C dangling bond (backed by three Si, a C adatom over a second-layer C) with P in place of the C near the interface of SiO2 on the polar faces of 4H-SiC, 0.4 Å deep in amorphous SiO₂ measured from interface 1, SiO₂ on the (0001) Si face of 4H-SiC; HISS (remark: one site in one model; the same calculation in HSE06 missed its lab check); defect level (+2/+1) above EV of 4H-SiC: 0.83 eV; defect level (+1/0) above EV of 4H-SiC: 1.27 eV
B_C substituent at a C dangling-bond site with three Si back-bonds near the Al₂O₃/4H-SiC(0001) interface, 4H-SiC(0001̄) C-face/Al₂O₃, interface no. 2, 1.1 Å on the semiconductor side; HSE06 (remark: one site in one model; one charge is only metastable; this method missed its lab check); defect level (+2/+1) above EV of 4H-SiC: -0.24 eV